Computed values

Experimentally, Li (Im-3m) has a band gap of 0 eV (bcc, a metal, no gap). When body-centered cubic lithium is calculated with PBEsol, the calculated band gap is 0.00 eV. When tetragonal ordered Hg0.8Cd0.2S (I-4m2) is calculated with PBEsol0, the calculated band gap is 1.10 eV. When Y4HfRu (P4/mmm) is calculated with HSE06, the calculated band gap is 0.00 eV. When Hf2PbSiO8 (Cmm2) is calculated with HSE06, the calculated band gap is 2.92 eV.